r2SCAN ΔSCF on r2SCAN+rVV10 geometries run on bare amorphous InGaZnO4, surface Zn atom (bonded to 3 O, and to C and Zn of the adsorbate; 1.5 Å below the adsorbate-free surface's top heavy atom) beside intact adsorbed ZnMe2, coverage 0.86 per nm² (remark: its lab check passed, but had no case like this; one small patch, and a learned potential made the glass; at best metastable, as a reacted form is lower) finished: Zn 2p3/2 CLS relative to the substrate component = 0.33 eV, Zn 2p3/2 initial-state shift vs. the substrate line = 0.41 eV, Zn 2p3/2 core-level shift from the substrate line (final-state part only) = -0.08 eV
HSE06 ΔSCF on r2SCAN+rVV10 geometries run on clean wz-ZnO(101̄0) surface, surface Zn atom (bonded to 2 O, and to 2 Cl of the adsorbate; 1.4 Å above the adsorbate-free surface's top heavy atom) beside the adsorbed product of the step HfCl3* → HfCl2* + Cl* (earlier: HfCl4 dissociates at its bond to Cl), θ = 0.75 nm⁻² (remark: its lab check passed, but had no case like this; the product may have lower forms) finished: Zn 2p3/2 CLS relative to the substrate component = 1.44 eV